DFT results

With r²SCAN, we obtain for Ta5Ru [C2/m, no. 12] a mean bond length between the Ru site and its 8 nearest neighbours of 2.776 angstrom.